DFT results

With HSEsol, we obtain for a two-dimensional crystal of MoSTe (remark: doubtful: the step to a band edge, which was taken from another method's bands, may not hold here) a calculated Eg^dir of 0.417 eV.